DFT results

crystal; method; remark; BDE at 0 K [eV]
B(SiCl3)Cl + Cl channel of gas-phase B(SiCl3)Cl2 dissociation; PBE0-D3(BJ)//ωB97X-D3(BJ); not checked against measurements; 5.02